First-principles data

GGA-PBEsol predicts that the (11-20) YAuGe surface in P63mc (8.8 Å thick film) has an average nearest-neighbor distance of 2.665 Å, a geometric slab thickness excluding atomic radii of 6.977 Å and a shortest nearest-neighbor distance of 2.583 Å.
GGA-PBEsol predicts that the (010) surface of Ag2O3 in Fdd2 (9.6 Å film) has an average nearest-neighbor distance of 1.967 Å, a geometric slab thickness excluding atomic radii of 8.377 Å and a shortest nearest-neighbor distance of 1.946 Å.
GGA-PBEsol gives Ag9In2Sn in P-3m1 a D(E) averaged from about 0.4 eV below to about 0.4 eV above E_F of 0.291 states/eV per atom.
GGA-PBEsol predicts that Sb substituting for Sn in wurtzite SnC in P63mc (1 in 18) has a calculated widest gap in the density of states around E_F of 0.897 eV and a calculated energy gap between occupied and unoccupied states of 0.000 eV.
Measurements on bulk ZnO (wurtzite, P63mc) find a band gap of 3.35 eV (300 K, direct). HSE06@PBE gives the (10-10) wurtzite ZnO surface in P63mc (11.4 Å thick film) a calculated E_g of 2.6 eV.
optB88-vdW predicts that the point defect I_Te (next to 3 W) in TaWTe4 in P-6m2 (25% I-doped) has a D(E) averaged from about 0.4 eV below to about 0.4 eV above E_F of 0.907 states/eV per atom.
PBE+D3 predicts that the neutral point defect H_i in InGaSSe in R3m (28-atom simulation cell) has a calculated widest gap in the density of states around E_F of 0.454 eV and a calculated energy gap between occupied and unoccupied states of 0.000 eV.
r²SCAN gives the (11-20) AgCoO2 surface in R-3m (5.7 Å thick film) (remark: doubtful: it includes the strain energy of another functional's geometry) a γ_surf of 1.6 J m-2.
PET-OMat-S (machine-learned potential) predicts that the point defect Cl_Se in rock-salt PbSe (1 in every 16 substituted) has an energy of substitution of -0.7 eV.
GGA-PBE gives AgAu7Zn8 in Pm-3m a cell volume per atom of 16 Å^3/atom.
GGA-PBEsol predicts that the (110) ZrTi2N2O surface in I4mm (4.4 Å thick film) has a γ_surf of 1.3 J m-2.
HSE gives TiCrTa2O8 in Imm2 a net magnetization of 0.3 μB per atom.
DFT-LDA gives the point defect S_Se (next to 1 Bi and 2 Sb) in a sheet of BiSbSe2Te (1 in every 8 substituted) a lattice constant a of 4.091 Å, a lattice parameter b of 7.104 Å, a height difference Δz between the highest and lowest atoms of 7.218 Å, a doped-site bond distance d_avg, averaged over the 3 nearest neighbours of 2.690 Å and a relative change in area per atom of -0.531 %.
GGA-PBE gives Yb4S3O in Pm-3m (remark: doubtful: the cell and its end members may not have kept one structure) a ΔE_mix vs. Fm-3m YbO and Fm-3m YbS of 143.4 meV per atom.
GGA-PBE predicts that a neutral Bi interstitial in pyrite-type PtBi2 in Pa-3 (24-atom cell) has a D(E) averaged from about 0.4 eV below to about 0.4 eV above E_F of 0.421 states/eV per atom.
GGA-PBE gives the (110) Ti2CN surface in P4/mmm (6.4 Å thick film) (remark: doubtful: it includes the strain energy of another functional's geometry) a γ_surf of 1.3 J m-2.